Computed values

| Crystal | Functional | Remark | Point-defect segregation energy from bulk RuAl (negative if exothermic) [eV] |
|---|---|---|---|
| migration of interstitial F along the Σ3 (112) symmetric tilt grain boundary about [11̄0] in CsCl-structured RuAl | DFT-r2SCAN | not checked against measurements | -1.39 |